| crystal | symmetry | system | functional | remark | result | lab value |
|---|---|---|---|---|---|---|
| trigonal selenium | - | +1% biaxial (0001) strain at constant perpendicular cell length | r2SCAN+rVV10 | - | calculated band gap 1.09 eV | unstrained Se (hexagonal, P3121): band gap 1.74 eV (300 K) |
| monoclinic CuGaO4Si | C2/m | - | GGA-PBEsol | - | calculated smallest direct gap 0.212 eV | - |
| MnCoPtPd | Pmmm | on the lattice of MnCoPtNi | GGA-PBEsol | - | mean distance to the nearest neighbour 2.543 Å; mean distance from the Pd site to its 12 nearest neighbours 2.560 Å | - |
| Cd4Te3Se | P-43m | -1.5% biaxial strain in the (111) plane | PBE+D3(BJ) | - | volume 33.0 Å³/atom | - |
| IrPt7 | Cmmm | - | GGA-PBEsol | - | density of states within about 0.2 eV of the Fermi level 1.655 states/eV per atom | - |
| orthorhombic As3Ga4P | Amm2 | biaxial ε∥ = -3%, (001) plane | r²SCAN | - | lowest optical phonon at the zone centre (negative if imaginary) 59.36 cm⁻¹ | - |
| cubic Ba3GeO4 | Pm-3m | - | MACE-MPA-0 (machine-learned potential) | - | shear modulus (Hill average) 35.51 GPa; Young's modulus (Hill average) 91.77 GPa; elastic constant C11 128.3 GPa; elastic constant C12 46.30 GPa; elastic constant C44 32.26 GPa | - |
| orthorhombic AlAs3Ga2 | Imm2 | biaxial ε∥ = -1.5%, (001) plane | PET-OMAD-S (machine-learned potential) | - | energy relative to the unstrained cell 3.204 meV/atom; mean in-plane stress, positive in tension -1.528 GPa | - |
| rhombohedral Al2AsP | R3m | - | PET-OMAD-S+D3(BJ) (machine-learned potential) | without LO-TO splitting | highest zone-center phonon frequency 427 cm-1 | - |
| orthorhombic Si3Sn | Fmm2 | biaxial ε∥ = +1.5%, (010) plane | GGA-PBE | - | energy relative to the unstrained cell 4.356 meV/atom; mean in-plane stress, positive in tension 1.806 GPa | - |
| titanium dioxide-B | - | - | PBEsol0 | - | calculated smallest direct gap 5.195 eV | TiO2 (anatase, I41/amd): smallest direct gap 3.5 eV |
| orthorhombic Hg3Se2Te | Imm2 | - | Stillinger-Weber (force field) | - | lowest optical phonon at the zone centre (negative if imaginary) 49.30 cm⁻¹ | - |